Q: What does r2SCAN+D4, averaged at 300 K give for HgIBr in P42mc?
A: The mean hole effective mass m_h* is 1.30 m_0.